DFT results

Q: What does r2SCAN+rVV10 give for SnSr3N (space group Pm-3m)?
A: The mean Bader basin volume (Sr) is 20.8 Å³, the mean Bader basin volume (Sn) is 58.3 Å³ and the mean Bader basin volume (N) is 21.0 Å³.

Task: estimate the r²SCAN result for Cs4PaO11C3 (space group C2/c).
Answer: mean Bader basin volume (Cs) 35.5 Å³, mean Bader basin volume (Pa) 15.2 Å³, mean Bader basin volume (C) 3.5 Å³ and mean Bader basin volume (O) 16.9 Å³

Task: estimate the r²SCAN result for CaLa2Sn (space group P4/mmm).
Answer: mean Bader basin volume (Ca) 16.8 Å³, mean Bader basin volume (La) 32.0 Å³ and mean Bader basin volume (Sn) 47.6 Å³

Task: estimate the r2SCAN+U result for Tl2NiPtO6 (space group C2/m).
Answer: mean Bader basin volume (Tl) 15.9 Å³, mean Bader basin volume (Ni) 8.7 Å³, mean Bader basin volume (Pt) 12.0 Å³ and mean Bader basin volume (O) 10.9 Å³

Q: What does r2SCAN+rVV10 give for OsCs4H6 (space group Im-3m)?
A: The mean Bader basin volume (Cs) is 46.1 Å³, the mean Bader basin volume (Os) is 19.9 Å³ and the mean Bader basin volume (H) is 12.9 Å³.

Task: estimate the r²SCAN result for Ba2Mg3Ag (space group R-3m).
Answer: mean Bader basin volume (Ba) 32.4 Å³, mean Bader basin volume (Mg) 28.0 Å³ and mean Bader basin volume (Ag) 41.6 Å³

Task: estimate the r2SCAN+rVV10 result for Sr2InGeTe5 (space group Cmc21).
Answer: mean Bader basin volume (Sr) 20.7 Å³, mean Bader basin volume (In) 22.7 Å³, mean Bader basin volume (Ge) 20.9 Å³ and mean Bader basin volume (Te) 42.1 Å³

Q: What does r²SCAN give for CrB-type VB?
A: The mean Bader basin volume (V) is 8.9 Å³ and the mean Bader basin volume (B) is 9.0 Å³.

Task: estimate the r²SCAN result for Pt6Rh2Co (space group C2/m).
Answer: mean Bader basin volume (Co) 10.1 Å³, mean Bader basin volume (Rh) 13.9 Å³ and mean Bader basin volume (Pt) 15.7 Å³

Q: What does r2SCAN+rVV10 give for AuYS2 (space group R-3m)?
A: The mean Bader basin volume (Y) is 14.5 Å³, the mean Bader basin volume (Au) is 32.9 Å³ and the mean Bader basin volume (S) is 28.9 Å³.

Task: estimate the r²SCAN result for CrMo5 (space group Cmmm).
Answer: mean Bader basin volume (Mo) 15.7 Å³ and mean Bader basin volume (Cr) 11.9 Å³

Q: What does r2SCAN+rVV10 give for C18H14N2O4 (space group P-1)?
A: The mean Bader basin volume (C) is 9.5 Å³, the mean Bader basin volume (H) is 5.3 Å³, the mean Bader basin volume (O) is 17.8 Å³ and the mean Bader basin volume (N) is 13.6 Å³.

Q: What does r²SCAN give for TiAcAsO2 (space group Cmcm)?
A: The mean Bader basin volume (Ac) is 20.8 Å³, the mean Bader basin volume (Ti) is 9.3 Å³, the mean Bader basin volume (As) is 28.1 Å³ and the mean Bader basin volume (O) is 13.2 Å³.

Q: What does r²SCAN give for LaBa3O4 (space group I4/mmm)?
A: The mean Bader basin volume (Ba) is 24.8 Å³, the mean Bader basin volume (La) is 21.5 Å³ and the mean Bader basin volume (O) is 16.1 Å³.

Task: estimate the r2SCAN+U+rVV10 result for MnAgTl2Br6 (space group C2/m).
Answer: mean Bader basin volume (Tl) 32.1 Å³, mean Bader basin volume (Ag) 17.6 Å³, mean Bader basin volume (Mn) 11.2 Å³ and mean Bader basin volume (Br) 32.8 Å³

Task: estimate the r²SCAN result for IrRh5Hf6 (space group Immm).
Answer: mean Bader basin volume (Hf) 13.1 Å³, mean Bader basin volume (Rh) 20.9 Å³ and mean Bader basin volume (Ir) 24.1 Å³

Q: What does r²SCAN give for AlRuMnTa (space group P4mm)?
A: The mean Bader basin volume (Ta) is 14.2 Å³, the mean Bader basin volume (Mn) is 14.6 Å³, the mean Bader basin volume (Ru) is 20.7 Å³ and the mean Bader basin volume (Al) is 8.2 Å³.

Q: What does r²SCAN give for IrMo2V5 (space group I4/mmm)?
A: The mean Bader basin volume (V) is 10.8 Å³, the mean Bader basin volume (Mo) is 17.3 Å³ and the mean Bader basin volume (Ir) is 21.7 Å³.

Q: What does r²SCAN give for YHf3Pd12 (space group P4/mmm)?
A: The mean Bader basin volume (Y) is 13.1 Å³, the mean Bader basin volume (Hf) is 12.5 Å³ and the mean Bader basin volume (Pd) is 17.2 Å³.

Task: estimate the r2SCAN+U result for NpAc3O7 (space group Cmcm).
Answer: mean Bader basin volume (Ac) 22.1 Å³, mean Bader basin volume (Np) 15.8 Å³ and mean Bader basin volume (O) 15.9 Å³

Task: estimate the r²SCAN result for Ga4RhCo3 (space group Pmmm).
Answer: mean Bader basin volume (Co) 12.1 Å³, mean Bader basin volume (Rh) 16.0 Å³ and mean Bader basin volume (Ga) 11.3 Å³

Task: estimate the r2SCAN+rVV10 result for Cu2RbCs3P2 (space group Pm).
Answer: mean Bader basin volume (Cs) 35.8 Å³, mean Bader basin volume (Rb) 28.2 Å³, mean Bader basin volume (Cu) 21.3 Å³ and mean Bader basin volume (P) 35.4 Å³

Task: estimate the r²SCAN result for NbPd2Cu2 (space group C2/m).
Answer: mean Bader basin volume (Nb) 13.0 Å³, mean Bader basin volume (Pd) 16.4 Å³ and mean Bader basin volume (Cu) 12.3 Å³

Task: estimate the r2SCAN+rVV10 result for UMg2Rb3Se6 (space group C2/m).
Answer: mean Bader basin volume (Rb) 27.6 Å³, mean Bader basin volume (Mg) 6.4 Å³, mean Bader basin volume (U) 19.7 Å³ and mean Bader basin volume (Se) 37.2 Å³